Computed values

V2Pt3Zn [P4/mmm, No. 123] by r²SCAN -> DOS within ~0.2 eV of EF 0.568 states/eV per atom
hexagonal ditungsten trinitride, free-standing 2D crystal, 1L by vdW-DF3-opt2 -> DOS within ~0.2 eV of EF 0.409 states/eV per atom
Ni2HfGe2 [I4/mmm] by r2SCAN+rVV10 -> DOS within ~0.2 eV of EF 0.530 states/eV per atom
Pd4Au7(1 0 0) [P-1, No. 2], thickness t = 9.6 Å by GGA-PBEsol -> DOS within ~0.2 eV of EF 0.489 states/eV per atom
LaNiAgSi2 [P4/nmm, No. 129] by WC -> DOS within ~0.2 eV of EF 0.361 states/eV per atom
Pd7CuP2(1 0 0) [I4/mmm, No. 139], thickness t = 5.8 Å by r²SCAN (remark: doubtful) -> DOS within ~0.2 eV of EF 0.364 states/eV per atom
Pt2Pd8Bi(1 0 0) [C2/m, No. 12], thickness t = 6.9 Å by GGA-PBEsol -> DOS within ~0.2 eV of EF 1.396 states/eV per atom
RhPd4Ni4 [I4/mmm] by r²SCAN -> DOS within ~0.2 eV of EF 0.993 states/eV per atom, spin polarisation near the Fermi level -74.60 %, Voigt–Reuss–Hill shear modulus 73.85 GPa, isotropic Young's modulus in the Voigt–Reuss–Hill (VRH) scheme 196.9 GPa, stiffness matrix element C11 284.9 GPa, stiffness matrix element C12 141.1 GPa
Y8IrZn2(1 0 0) [C2/m, No. 12], thickness t = 8.4 Å by r²SCAN -> DOS within ~0.2 eV of EF 1.116 states/eV per atom
Ca2YZn3, (110) film, about 8 Å thick, with Ba for the outermost Ca by GGA-PBEsol (remark: doubtful) -> DOS within ~0.2 eV of EF 0.845 states/eV per atom
Ba2Cu3BiO6(1 0 1) [P4/mmm, No. 123], thickness t = 11.0 Å by TM -> DOS within ~0.2 eV of EF 0.413 states/eV per atom
Ba2LaAg6, thin (10-10)-oriented layer, t_film ≈ 7 Å, surface ∥ parent {11-20}_hex, Au replacing the outermost Ag by r²SCAN (remark: doubtful) -> DOS within ~0.2 eV of EF 0.669 states/eV per atom
Ir4Rh4Ni, thin (110)-oriented layer, film thickness ~11 Å, plane indexed on the ordered lattice by HISS -> DOS within ~0.2 eV of EF 0.691 states/eV per atom
YNiAu [P21/c], (001) surface, 13.7 Å film by LDA -> DOS within ~0.2 eV of EF 0.672 states/eV per atom
Mg3RhGa2(0 0 1) [Immm, No. 71], thickness t = 7.7 Å by WC -> DOS within ~0.2 eV of EF 0.527 states/eV per atom
HfIrSn [F-43m], (110) surface, 8.9 Å film by r2SCAN+SOC -> DOS within ~0.2 eV of EF 0.822 states/eV per atom